Computed values

HSE06-D3(BJ)//r2SCAN+rVV10 gives the reaction GaCH3(g) → GaCH3* (adsorption of a growth species) on bare AlN(10-10) surface (1.23 nm² surface cell) (remark: not checked against measurements) an adsorption energy E_ads (negative if bound) of -2.54 eV. RPBE-D3(0) on r2SCAN+rVV10 geometries gives one HCl molecule on free-standing monolayer h-BN with a six-atom hole (one ring) whose 6 rim atoms each carry one H (remark: r2SCAN+rVV10 missed its lab check on the few such cases measured) an energy of physisorption (negative if energetically favourable) of -0.279 eV. r2SCAN+rVV10 gives clean NiO(100) with adsorbed AlCl3 (adsorbed without dissociation, 0.73/nm²) (remark: not checked against measurements; no Hubbard U) an adsorption energy referenced to half a gas-phase Al2Cl6 molecule of -2.38 eV. rev-vdW-DF2//r2SCAN+rVV10 predicts that AlMe3 adsorbed on Ge(111), with one Cl on each top Ge atom (coverage 0.80 per nm², intact) (remark: not checked against measurements) has a binding energy relative to ½ Al2Me6(g) (negative = more stable than the free dimer) of 0.11 eV. RPBE-D3//r2SCAN+rVV10 gives AlMe2Cl adsorbed on bare bixbyite In2O3(111) (coverage 0.56 per nm², intact) (remark: not checked against measurements) an adsorption energy relative to ½ [AlMe2Cl]2 of -1.92 eV. rev-vdW-DF2 gives atomic N on the stepped Ir(211) surface (most favorable site, 1.4 N atoms nm⁻²) (remark: this method missed its lab check on pure metals) a N adsorbate formation energy relative to NH3(g) less 3/2 H2(g) (negative means exothermic) of 0.21 eV. rev-vdW-DF2 on r2SCAN+rVV10 geometries predicts that one He atom on free-standing monolayer h-BN with a four-atom hole (one N and its three neighbours) whose 6 rim atoms each carry one H (remark: r2SCAN+rVV10 missed its lab check on the few such cases measured) has an energy of physisorption (negative if energetically favourable) of -0.021 eV. HSE06-D3(BJ) on r2SCAN+rVV10 geometries predicts that a single Ar atom on a pristine freestanding 1H-MoSe2 monolayer (remark: r2SCAN+rVV10 missed its lab check on the few such cases measured) has an energy of physisorption (negative if energetically favourable) of -0.133 eV. RPBE on rescaled rev-vdW-DF2 geometries predicts that atomic Cl on the Si-terminated C54-TiSi2(111) surface (axes a < b < c, 1.5 Cl atoms/nm², most stable site) (remark: the same calculation in rev-vdW-DF2 missed its lab check on pure metals; the clean surface is partly reconstructed) has an adsorption energy (Cl taken from gaseous HCl minus ½ H2, negative if exothermic) of -0.62 eV. HSE06-D3//r2SCAN+rVV10 predicts that AlMe3 adsorbed on fluorinated monoclinic HfO2(001), with 7.6 bridging F per nm² (adsorbed without dissociation, 0.95/nm²) (remark: not checked against measurements; one of several forms of this termination; the surface is metastable, as it has a lower form) has a binding energy relative to ½ Al2Me6(g) (negative = more stable than the free dimer) of -1.32 eV. rev-vdW-DF2 predicts that AlCl3 on the clean Ta-terminated (0001) surface of θ-TaN (adsorbed without dissociation, 1.12/nm²) (remark: the same calculation in r2SCAN+rVV10 missed its lab check; the surface is metastable, as it has a lower form; at best metastable, as a reacted form is lower in r2SCAN+rVV10) has an adsorption energy referenced to half a gas-phase Al2Cl6 molecule of -1.96 eV. RPBE-D3(0) on r2SCAN+rVV10 geometries gives one Ne atom on free-standing graphene with a six-atom hole (one ring) whose 6 rim atoms are replaced by N (remark: r2SCAN+rVV10 missed its lab check on the few such cases measured) an energy of physisorption (negative if energetically favourable) of -0.044 eV. rev-vdW-DF2//r2SCAN+rVV10 gives BH3 adsorbed on silicon (100)-(2×1) terminated with one H per dimer atom (adsorbed without dissociation, 0.85/nm²) (remark: not checked against measurements) an adsorption energy referenced to half a gas-phase B2H6 molecule of 0.20 eV. r2SCAN+rVV10 gives AlMe2Cl adsorbed on α-quartz SiO2(0001) with 9.7 geminal silanols per nm² (coverage 0.70 per nm², intact) (remark: this method missed its lab check) an adsorption energy relative to ½ [AlMe2Cl]2 of -0.62 eV. rev-vdW-DF2//r2SCAN+rVV10 predicts that AlMe2Cl adsorbed on GaAs(100)-(2×2), ending in As dimers with one H each (adsorbed without dissociation, 0.78/nm²) (remark: not checked against measurements) has an adsorption energy relative to ½ [AlMe2Cl]2 of -0.33 eV. RPBE on rescaled rev-vdW-DF2 geometries gives the atomic H adsorbate on the Rh(100) slab (most favorable site, 1.7 H atoms nm⁻²) (remark: the same calculation in rev-vdW-DF2 missed its lab check on pure metals) a chemisorption energy of hydrogen (reference: 0.5 H2 gas, exothermic negative) of -0.37 eV. rev-vdW-DF2 predicts that the atomic H adsorbate on the Pt(111) slab (most favorable site, 2.1 H atoms nm⁻²) (remark: this method missed its lab check on pure metals) has a chemisorption energy of hydrogen (reference: 0.5 H2 gas, exothermic negative) of -0.50 eV. r2SCAN+rVV10 gives the reaction As4(g) → As4* (adsorption of a growth species) on 2×2-reconstructed InP(001) covered with adsorbed hydrogen (one H on each dimer, 1.39 nm² cell) (remark: not checked against measurements) an adsorption energy (negative if bound) of -0.64 eV. RPBE-D3//r2SCAN+rVV10 predicts that AlMe3 adsorbed on bare rutile SnO2(110) (adsorbed without dissociation, 0.78/nm²) (remark: not checked against measurements; the gap nearly closes, so it's sensitive to the cell and method; depends on the slab's thickness; at best metastable, as a reacted form is lower in r2SCAN+rVV10) has a binding energy relative to ½ Al2Me6(g) (negative = more stable than the free dimer) of -1.03 eV. BEEF-vdW on rescaled rev-vdW-DF2 geometries gives the atomic Si adsorbate on the Al(111) slab (most favorable site, 2.0 Si atoms nm⁻²) (remark: the same calculation in rev-vdW-DF2 missed its lab check on pure metals) an adsorption energy (Si taken from solid Si, negative if exothermic) of 0.59 eV. RPBE-D3//r2SCAN+rVV10 predicts that AlCl3 adsorbed on 4H-SiC(0001), with one OH on each top Si atom (coverage 1.02 per nm², intact) (remark: not checked against measurements; an idealized termination) has an adsorption energy referenced to half a gas-phase Al2Cl6 molecule of -0.68 eV. r2SCAN+rVV10 predicts that AlCl3 adsorbate on a fluorinated wz-ZnO(0001) slab with 5.6 bridging F per nm² (adsorbed without dissociation, 0.92/nm²) (remark: not checked against measurements; partly dissociated, with a bond stretched by over 18%; the slab has an unscreened polarization field; at best metastable, as a reacted form is lower in r2SCAN+rVV10; a bond of the surface opens) has an adsorption energy referenced to half a gas-phase Al2Cl6 molecule of -2.96 eV. rev-vdW-DF2 on r2SCAN+rVV10 geometries predicts that one He atom on free-standing graphene with a 21.8° tilt boundary of pentagons and heptagons (remark: r2SCAN+rVV10 missed its lab check on the few such cases measured) has an energy of physisorption (negative if energetically favourable) of -0.023 eV. ωB97M-V//r2SCAN+rVV10 predicts that AlCl3 adsorbate on non-crystalline InGaZnO4 with an areal density of 6.9 OH groups per nm² (adsorbed without dissociation, 0.86/nm²) (remark: not checked against measurements; one small patch, and a learned potential made the glass; the surface is metastable, as it has a lower form; a bond of the surface opens) has an adsorption energy referenced to half a gas-phase Al2Cl6 molecule of -2.28 eV.